Simulation summary

When Si$_5$Se$_5$S (Cm, no. 8) is calculated with PBEsol, the cell volume per atom is 19.6 Å³/atom.